Simulation summary

crystal, symmetry, theory, elastic modulus c11 [GPa], elastic modulus c12 [GPa], elastic modulus c13 [GPa], elastic modulus c22 [GPa], elastic modulus c23 [GPa], elastic modulus c33 [GPa]
AgC4N3, Ima2, r²SCAN+rVV10, 56.5, 22.1, 50.8, 21.4, 23.6, 65.0